compound	system	functional	remark	result
lone Al atom on otherwise adsorbate-free θ-TaN(0001) with Ta as the outermost layer	-	rev-vdW-DF2	-	nearest-neighbour distance to Ta at the saddle point for the most facile hop 2.64 angstrom; hTS of the easiest hop (zero at the clean surface's outermost atom) 2.13 angstrom; Bader charge at the saddle point of the lowest-barrier hop 0.13 e; magnitude of the adatom's Hirshfeld magnetic moment (spin only) at the easiest hop's transition state 0.00 μB
aqueous cleavage of the Si-O bond of SiH(SiH3)2-OH (a cluster model of silicon) by HF with H3O⁺	1 M pre-complexed etchant, +3 explicit H2O, associative route	ωB97M-V/C-PCM//B3LYP-D4	this method missed its lab check	maximum Gibbs energy rise from the reactants or any minimum to a later transition state at 25 °C 46.2 kJ mol⁻¹; per-bond log10 TST rate (rate in s⁻¹) for 1 M preassociated etchant at T = 25 °C 4.7
amorphous oxide with a metal composition of In:Ga:Zn = 1:3:6	O atom (neighbours Ga at 1.90 Å (which has 3 O), Zn at 2.00 Å (4 O), Zn at 2.04 Å (5 O), Zn at 2.04 Å (4 O); 2.76 Å from the defect) at an O vacancy (charge +1; the missing O was bonded to 1 Ga and 3 Zn; nearest metals Ga at 1.6 Å, Zn at 2.0 Å, Zn at 2.0 Å, Zn at 2.6 Å and Zn at 3.5 Å)	r²SCAN	not checked against measurements; a learned potential made the glass; this form is never the stable one in HSE06	¹⁷O Fermi contact term -44.5 MHz; smallest-magnitude principal value of the ¹⁷O hyperfine tensor -35.0 MHz; ¹⁷O hyperfine principal value (intermediate in magnitude) -35.2 MHz; ¹⁷O hyperfine tensor eigenvalue of greatest magnitude -63.3 MHz
(02-21) twin boundary in corundum Al2O3	-	PBEsol	not checked against measurements	GB energy 1.692 J m⁻²
non-crystalline HfO2 with 6.7 surface OH groups per square nanometer	reaction O-H* + HfCp2Me2 → O-Hf(C5H5)2Me* + CH4 (HfCp2Me2 = bis(cyclopentadienyl)dimethylhafnium) at a full inhibitor layer of butanethiol (bound by BuSH + OH* → C4H9S* + H2O; 3.3 per nm²), 1.19 nm² supercell, gas pressure 10 Pa	transition-state theory on r2SCAN+rVV10	not checked against measurements; a spectator ligand has slipped on or left its metal; a surface atom is drawn up, over an unknown barrier; an unconfirmed saddle; one patch of a glass that a learned potential made; with estimated vibrations	log10 of the pre-exponential factor for the reaction from the adsorbed state in s⁻¹ at 250 °C 11.3; base-10 logarithm of the unimolecular rate constant from the adsorbed state in s⁻¹ at 250 °C -11.2
HMe-amd adsorbed on Ir(111)	HMe-amd: N,N'-dimethylacetamidine	rev-vdW-DF2	this method missed its lab check on binding energies	adsorption free energy in the harmonic approximation at 200 °C and 10 Pa -0.61 eV; adsorption free energy in the harmonic approximation at 300 °C and 10 Pa -0.28 eV; adsorption free energy in the harmonic approximation at 400 °C and 10 Pa 0.05 eV
amorphous oxide with a metal composition of In:Ga:Zn = 1:2:1	O atom (bonded to 2 In and 1 Zn; 3.26 Å from the defect) at an O vacancy (charge 0; the missing O was bonded to 3 Ga; nearest metals Ga at 1.6 Å, Ga at 1.6 Å, Ga at 2.4 Å, Ga at 3.2 Å and Zn at 3.4 Å)	HSE06 on r2SCAN geometries	such values missed their lab check; a learned potential made the glass	¹⁷O QCC (C_Q) 5.68 MHz
the gas-phase dissociation Zr(vinyl)(OMe)3⁺ → Zr(OMe)3 + C2H3⁺	-	ωB97M-V//ωB97X-D3(BJ)	not checked against measurements	dissociation energy (T = 0 K) 3.88 eV
an O vacancy in amorphous InGaZnO4 of low density (4.75 g/cm³)	mean over sites	HSE06 + transition-state theory with r2SCAN prefactors	a learned potential made the glass; not checked against measurements	log10 k_hop(100 °C) in s⁻¹, minimum-Em vacancy jump, vacancy charge +2 3.4; log10 k_hop(250 °C) in s⁻¹, minimum-Em vacancy jump, vacancy charge +2 6.2; log10 k_hop(400 °C) in s⁻¹, minimum-Em vacancy jump, vacancy charge +2 7.7
amorphous Ga-Zn oxide (Ga:Zn = 1:2)	Ga atom (bonded to 4 O; 3.73 Å from the defect) at an O vacancy holding one H (charge +1; as H on metal; the missing O was bonded to 2 Ga and 1 Zn; nearest metals Ga at 1.8 Å, Zn at 1.9 Å, Zn at 2.5 Å, Ga at 3.2 Å and Zn at 3.6 Å)	r²SCAN	not checked against measurements; a learned potential made the glass; includes a lasting rearrangement of the glass; without the cell's charged background, about 0.2 eV higher per unit of positive charge; with the core hole its sign may differ	Ga 1s BE shift (initial state only) vs. mean Ga BE of the defect-free film 0.04 eV; change in the atom's initial-state Ga 1s binding energy on introducing the defect -0.17 eV
Co(0001) (clean surface)	reaction HfCp(OMe)3 → C8H13HfO3* + H* (by C-H scission; HfCp(OMe)3 = (cyclopentadienyl)trimethoxohafnium), supercell area of 0.84 nm²	RPBE//r2SCAN+rVV10	not checked against measurements	ΔE, separated reactants → adsorbed products, annealed surface 0.77 eV
gaseous ZrCl2(NCO)	name: dichloro(isocyanato)zirconium	ωB97M-V//ωB97X-D3(BJ)	not checked against measurements; a ground state's spin is unsure; spin-contaminated	adiabatic EA 1.45 eV
polar orthorhombic (Pca21) Hf0.5Zr0.5O2 with La on 6.25% of the cation sites and compensating vacancies on 1.56% of the O sites	(111) layer under equibiaxial strain of +1%, one Hf15Zr15La2O63 special quasi-random cell, domain-wall-free switching with interchange of spacer and polar sublayers	HSE06 on r2SCAN+rVV10 geometries	not checked against measurements	transition-state energy for polarization switching, relative to the initial polar state 40.5 meV per formula unit
Si2H6/a-SiO2 with 4.1 surface OH groups per nm²	undissociated, 0.69 molecules/nm²	RPBE-D3//r2SCAN+rVV10	the same calculation in r2SCAN+rVV10 missed its lab check; one small patch, and a learned potential made the glass; the surface is metastable, as it has a lower form	Ead (negative values indicate attraction to the surface) -0.51 eV
zincblende gallium arsenide	Si replacing As, net charge -1 per defect, number density 1 x 10^20/cm^3, scattering by free charge carriers excluded	HSE06 (partly with r2SCAN force constants) + T-matrix and Boltzmann transport	the same calculation in r2SCAN missed its lab check on dopants that give free carriers; the defect's scattering is probably a little low	mean phonon-defect scattering rate τ⁻¹ at 0.5 THz from the force-constant perturbation VK alone 0.00086 ns⁻¹; mean phonon-defect scattering rate τ⁻¹ at 1 THz from the force-constant perturbation VK alone 0.019 ns⁻¹; mean phonon-defect scattering rate τ⁻¹ at 1.5 THz from the force-constant perturbation VK alone 0.24 ns⁻¹; mean phonon-defect scattering rate τ⁻¹ at 2 THz from the force-constant perturbation VK alone 3.9 ns⁻¹; mean phonon-defect scattering rate τ⁻¹ at 3 THz from the force-constant perturbation VK alone 4.5 ns⁻¹; mean phonon-defect scattering rate τ⁻¹ at 4 THz from the force-constant perturbation VK alone 0.29 ns⁻¹
reaction Ru(tmm)(CO)3* → Ru(CO)3* + tmm* on Ru(0001) precovered with 10.1 O per nm²	1.59 nm² cell, tmm: trimethylenemethane	harmonic transition-state theory on RPBE//rev-vdW-DF2	the barrier may be far too high, as the path may not begin at the reactant's lowest pose; DFT didn't follow the whole path; may be too fast, as any rise to the separated fragments isn't counted; the reactant is unbound in this method, so this means little	log₁₀ of the forward rate constant kf (s⁻¹) at 200 °C -4.1; log₁₀ of the forward rate constant kf (s⁻¹) at 300 °C -1.0; log₁₀ of the forward rate constant kf (s⁻¹) at 400 °C 1.2
loss of a C atom from CNH2* to the Cu(111) surface, leaving NH2* + C*	-	harmonic transition-state theory on r2SCAN+rVV10//rev-vdW-DF2	the same calculation in rev-vdW-DF2 missed its lab check on barriers	log₁₀ of the forward rate constant kf (s⁻¹) at 200 °C -11.8; log₁₀ of the forward rate constant kf (s⁻¹) at 300 °C -7.6; log₁₀ of the forward rate constant kf (s⁻¹) at 400 °C -4.6; log10 of the reverse rate constant in s⁻¹ at 300 °C, per site at unit coverages 4.8
amorphous oxide with a metal composition of In:Ga:Zn = 2:1:2	In atom (bonded to 5 O at 2.03 to 2.28 Å), quenched structure 4, no defects	r²SCAN	such values missed their lab check, which had only other elements; a learned potential made the glass	¹¹⁵In NMR quadrupolar coupling parameter C_Q -369 MHz; ηQ 0.60
one added water molecule (whole or as two hydroxyls) in amorphous In-Ga oxide (In:Ga = 1:1)	at a site beside a void where it rests at charge 0 as two hydroxyls, with O bonded to In at 2.16 Å, In at 2.31 Å, In at 2.50 Å, and O bonded to Ga at 1.95 Å, In at 2.35 Å, In at 2.38 Å	HISS	a learned potential made the glass; not checked against measurements, and a related check on crystals missed; one site in one model	E(2 OH) − E(intact molecule) -0.42 eV
the gas-phase dissociation WOCl4(SMe2) → WCl4(SMe2) + O	-	PBE0-D3(BJ)//ωB97X-D3(BJ)	not checked against measurements	BDE at 0 K 5.52 eV
the gas-phase reaction GaCl2(NHEt) → GaCl2(NH2) + C2H4	-	transition-state theory on ωB97M(2)//PBE0-D3(BJ)	not checked against measurements	log10 of the HPL rate constant k∞ in s⁻¹ at 200 °C -21.8; log10 of the HPL rate constant k∞ in s⁻¹ at 300 °C -15.7; log10 of the HPL rate constant k∞ in s⁻¹ at 400 °C -11.4
gas-phase dissociative ionization e⁻ + AlMe(OH) → Al(OH)⁺ + CH3 + 2 e⁻	-	PBE0-D3(BJ)//ωB97X-D3(BJ)	not checked against measurements	thermochemical threshold at 0 K 10.40 eV
hydroxylated monoclinic ZrO2(-111), with 4.5 bridging OH per nm²	reaction HfCpCl3 → Hf(C5H5)Cl2* + Cl* (HfCpCl3 = trichloro(cyclopentadienyl)hafnium), 1.33 nm² cell, gas at 10 Pa	transition-state theory on ωB97M-V//r2SCAN+rVV10	r2SCAN+rVV10 missed its lab check on sticking probabilities	lg(k_rev/s⁻¹), T = 250 °C 2.5
structural model 4 of SiO2 on (001)-oriented Si	Si atom (bonded to 3 O at 1.62 to 1.64 Å and 1 Si at 2.36 Å; 1.1 Å into the amorphous SiO2 from the interface) in a stack	PBEsol ΔSCF on HSE06 geometries	atoms' shifts narrowly missed their lab check; one small model of the interface; the frozen core made Si's shifts 12% too large in test molecules; includes this model's interface dipole	Si 2p core-level shift with respect to the mean binding energy in the silicon interior 2.42 eV; initial-state shift ΔEB of the Si 2p level relative to its mean in the interior of the silicon 1.19 eV; final-state contribution to the Si 2p core-level shift relative to the mean line inside the silicon 1.23 eV